First-principles data

detailed balance with unit sticking on r²SCAN+rVV10//rev-vdW-DF2 gives cyclic CH2CH2CH2CHCH adsorbed on Si-terminated Mo5Si3(110) (remark: the same calculation in rev-vdW-DF2 missed its lab check on binding energies) a log10(kd/s⁻¹) for desorption at 200 °C of 0.8, a log10(kd/s⁻¹) for desorption at 300 °C of 3.8 and a log10(kd/s⁻¹) for desorption at 400 °C of 5.9.
detailed balance with unit sticking on rev-vdW-DF2 predicts that WO2Cl on Si-terminated tetragonal WSi2(112) (remark: this method missed its lab check on binding energies) has a log10(kd/s⁻¹) for desorption at 200 °C of -31.3, a log10(kd/s⁻¹) for desorption at 300 °C of -22.6 and a log10(kd/s⁻¹) for desorption at 400 °C of -16.5.
detailed balance with unit sticking on optB88-vdW//rev-vdW-DF2 gives C2H2 on the (110) surface of tungsten (remark: the same calculation in rev-vdW-DF2 missed its lab check on binding energies) a log10(kd/s⁻¹) for desorption at 200 °C of -28.4, a log10(kd/s⁻¹) for desorption at 300 °C of -20.5 and a log10(kd/s⁻¹) for desorption at 400 °C of -14.9.
detailed balance with unit sticking on optB88-vdW//rev-vdW-DF2 predicts that Al(CH3)3 on the (211) surface of rhodium (remark: the same calculation in rev-vdW-DF2 missed its lab check on binding energies; some starts fell apart, so it may be short-lived) has a log10(kd/s⁻¹) for desorption at 200 °C of -4.8, a log10(kd/s⁻¹) for desorption at 300 °C of -0.8 and a log10(kd/s⁻¹) for desorption at 400 °C of 2.1.
detailed balance with unit sticking on r²SCAN+rVV10//rev-vdW-DF2 predicts that HCHO adsorbed on Al-terminated θ-CuAl2(001) (remark: the same calculation in rev-vdW-DF2 missed its lab check on binding energies) has a log10(kd/s⁻¹) for desorption at 200 °C of -11.8, a log10(kd/s⁻¹) for desorption at 300 °C of -6.7 and a log10(kd/s⁻¹) for desorption at 400 °C of -3.2.
detailed balance with unit sticking on rev-vdW-DF2 predicts that SiFI3 adspecies on the Si termination of TaSi2(10-12) (remark: this method missed its lab check on binding energies) has a log10(kd/s⁻¹) for desorption at 200 °C of 11.0, a log10(kd/s⁻¹) for desorption at 300 °C of 12.0 and a log10(kd/s⁻¹) for desorption at 400 °C of 12.7.
detailed balance with unit sticking on r²SCAN+rVV10//rev-vdW-DF2 predicts that CuF on the (111) surface of copper (remark: the same calculation in rev-vdW-DF2 missed its lab check on binding energies) has a log10(kd/s⁻¹) for desorption at 200 °C of -14.7, a log10(kd/s⁻¹) for desorption at 300 °C of -9.5 and a log10(kd/s⁻¹) for desorption at 400 °C of -5.8.
detailed balance with unit sticking on rev-vdW-DF2 predicts that cyclo[CH(CH(CH3)2)CH2CH2CH(CH3)CH2CH2] adsorbed on Ru(10-11) (remark: this method missed its lab check on binding energies) has a log10(kd/s⁻¹) for desorption at 200 °C of 3.3, a log10(kd/s⁻¹) for desorption at 300 °C of 5.7 and a log10(kd/s⁻¹) for desorption at 400 °C of 7.4.
detailed balance with unit sticking on RPBE//rev-vdW-DF2 gives atomic I adsorbed on Si-terminated MnP-type RhSi(011) (axes b < a < c) (remark: the same calculation in rev-vdW-DF2 missed its lab check on binding energies) a log10(kd/s⁻¹) for desorption at 200 °C of -6.0, a log10(kd/s⁻¹) for desorption at 300 °C of -2.5 and a log10(kd/s⁻¹) for desorption at 400 °C of -0.1.
detailed balance with unit sticking on optB88-vdW//rev-vdW-DF2 predicts that NO on Si-terminated C54-TiSi2(111) (remark: the same calculation in rev-vdW-DF2 missed its lab check on binding energies) has a log10(kd/s⁻¹) for desorption at 200 °C of -10.9, a log10(kd/s⁻¹) for desorption at 300 °C of -6.0 and a log10(kd/s⁻¹) for desorption at 400 °C of -2.6.
detailed balance with unit sticking on rev-vdW-DF2 predicts that atomic iodine adsorbed on Ti5Si3(0001) exposing both Si and Ti atoms (remark: this method missed its lab check on binding energies; the program warned about an electronic state) has a log10(kd/s⁻¹) for desorption at 200 °C of -28.8, a log10(kd/s⁻¹) for desorption at 300 °C of -21.3 and a log10(kd/s⁻¹) for desorption at 400 °C of -16.1.
detailed balance with unit sticking on RPBE//rev-vdW-DF2 gives AlH(CH3)Cl on the mixed aluminum/rhodium-terminated RhAl (110) surface (remark: the same calculation in rev-vdW-DF2 missed its lab check on binding energies) a log10(kd/s⁻¹) for desorption at 200 °C of -2.1, a log10(kd/s⁻¹) for desorption at 300 °C of 1.2 and a log10(kd/s⁻¹) for desorption at 400 °C of 3.5.